monoclinic Na₃Y₄Ir₂I₆ [Pm] was studied in r²SCAN+rVV10, where its formation energy from the elements equals -1.24 eV per atom.

Within r²SCAN+rVV10, cubic ordered Rb₀.₅K₀.₅Au [Fm-3m] is found to have a formation energy from the elements of -0.23 eV per atom.

Within r²SCAN+rVV10, triclinic Sb₂S₆O₂₁ [P-1] is found to have a formation energy from the elements of -1.33 eV per atom.

rhombohedral TlY₂GaS₄ [R-3m] was studied in DFT-r2SCAN, where its formation energy from the elements equals -1.63 eV per atom.